Calculated properties

NbSbF (R3m, No. 160) was studied in PET-MAD-S 1.6 (machine-learned potential), where its formation energy equals -1.18 eV/atom.